Calculated properties

Calculations on Al4CuMn3 (Pmmm, No. 47) (biaxial ε∥ = +1.2%, (001) plane) with BLYP yield a calculated bandgap of 0.00 eV. With rMS-RPBEl, we obtain for infinite-layer CaFeO2 (P4/mmm, No. 123) a calculated bandgap of 0.00 eV. With HSE06 hybrid DFT, we obtain for Cl2CrF4La (I4/mmm, No. 139) ((001)-plane biaxial strain: +2%, cell clamped out of plane) a calculated bandgap of 4.14 eV. With rMS-RPBEl, we obtain for Fe3AlGe2 (P6/mmm) (no spin) a calculated bandgap of 0.00 eV. With r2SCAN meta-GGA, we obtain for YRh2GeP (I4mm) a calculated bandgap of 0.00 eV. With CAM-B3LYP, we obtain for Ba2PbS3 (P-3m1) (P-3m1 order with 17% unlike pairs) a calculated bandgap of 4.46 eV. Calculations on Al2Te5 (C2/m, No. 12) (in the unit cell of Tl2Te5) with BLYP yield a calculated bandgap of 0.00 eV. With HSE06 hybrid DFT, we obtain for Cu2GeSTe3Zn (Cm, No. 8) ((001)-plane biaxial strain: +2.4%, cell clamped out of plane) (remark: doubtful) a calculated bandgap of 0.45 eV. Calculations on GeP4Pb2Si (I-4, No. 82) with LAK yield a calculated bandgap of 0.40 eV. Calculations on Au2Ni (C2/m, No. 12) (under 8 GPa) with HSE06 hybrid DFT yield a calculated bandgap of 0.00 eV. Calculations on ordered Cs0.5Na0.5Br (P4/nmm, No. 129) (in the unit cell of CsAgBr2) with HSE06 hybrid DFT yield a calculated bandgap of 5.23 eV. With HISS, we obtain for AgZnGa2 (Cmcm) a calculated bandgap of 0.00 eV. With DFT (PBEsol), we obtain for a sheet of MoReTe4 a calculated bandgap of 0.00 eV. Calculations on α-tungsten hexachloride (under 3 GPa) with DD-RSH-CAM yield a calculated bandgap of 2.89 eV. Calculations on CCrN2V2 (Fmmm, No. 69) ((001)-plane biaxial strain: +1%, cell clamped out of plane) with HSE06 hybrid DFT yield a calculated bandgap of 0.00 eV. Calculations on Nb5Te2 (I4/mmm, No. 139) ((001)-plane biaxial strain: +2%, cell clamped out of plane) with r²SCAN+D3(BJ) yield a calculated bandgap of 0.00 eV. With TM, we obtain for Mn5Ta4V (P4/mmm, No. 123) a calculated bandgap of 0.00 eV. With r²SCAN+rVV10, we obtain for CrNi4Te6Zr (Pm, No. 6) (in the unit cell of ZrTiNi4Te6) (remark: doubtful) a calculated bandgap of 0.00 eV. Calculations on Ag3KRb2Sb2 (R-3m, No. 166) (biaxial ε∥ = -1%, (10-10) plane) with GW (G0W0 from r²SCAN) yield a calculated bandgap of 1.90 eV. With DFT (PBEsol), we obtain for LiMgRbTe2 (I-4m2, No. 119) a calculated bandgap of 2.23 eV. With r²SCAN+rVV10, we obtain for BiSbW (I4/mmm, No. 139) (+1.6% strain along [001], no Poisson relaxation) a calculated bandgap of 0.00 eV. Calculations on BrClIn2O6 (R3m, No. 160) with mTASK yield a calculated bandgap of 4.99 eV. With r2SCAN meta-GGA, we obtain for SbSe3Te (P21/m, No. 11) (under 4.5 GPa) a calculated bandgap of 0.00 eV. Calculations on CrRh (Pmma, No. 51) (under +3.6% shear between [010] and [001]) with DFT (PBEsol) yield a calculated bandgap of 0.00 eV.